| compound | system | theory | remark | result |
|---|---|---|---|---|
| crystalline AuNb on amorphous HfO2 with 2 O/nm² between them | - | DFT-r2SCAN | a learned potential made the glass | work function of the parted electrode 4.631 eV; unrelaxed work of separation 2.395 J/m² |
| Al_Si at the graded SiO2/Si(001) interface | sheet concentration of 1.69×10¹⁴ atoms/cm² | DFT-HSE06 | energies inside the insulator are largely the cost of charging the slab; an idealized interface; this method failed its lab check | energy relative to the main interface site (in place of Si, in the interior of Si) 0.88 eV; energy relative to the main interface site (in place of Si, in the first atomic layer of Si) 0.00 eV |
| Y5Sn3/6H-SiC(0001) stack | - | r2SCAN with HSE06 band edges | this method failed its lab check | electron barrier 1.63 eV; hole barrier 1.28 eV |
| Re3B/ZnO(10-10) stack | - | DFT-r2SCAN | - | interface energy 2.47 J/m² |
| monoclinic InGa3N4(010) [wurtzite (11-20)] on a cubic Si(100) substrate | - | r2SCAN+rVV10 | - | work of separation 2.42 J/m²; shortest distance across 1.77 Å; interface dipole -0.87 eV |
| junction between β-(AlxGa1−x)2O3 (x = 0.625) and β-(AlxGa1−x)2O3 (x = 0.375) on a (001) β-Al1.25Ga0.75O3 substrate | - | a dielectric-dependent hybrid+SOC | - | electron barrier from the first layer into the second -0.506 eV; calculated first layer's gap 6.701 eV; calculated second layer's gap 6.058 eV |
| Nb3Te on 4H-SiC(000-1) | - | r2SCAN with HSE06 band edges | this method failed its lab check | electron barrier 1.11 eV; hole barrier 2.03 eV |
| hexagonal AlN(10-10) on a hexagonal BeO(10-10) substrate | - | r2SCAN+rVV10 | - | work of separation 1.23 J/m²; shortest distance across 1.69 Å; interface dipole 0.26 eV |